First-principles data

crystal & symmetry & system & theory & remark & result \\
\hline
CaTiNP & R3m, rhombohedral & - & DFT-PBE & - & volume 15 Å³ per atom \\
BaSrMn2O6 & P-6m2, hexagonal & -2.4% uniaxial deformation along [1-100] & rSCAN & not the ground state & largest spin moment on one atom 2.782 μB \\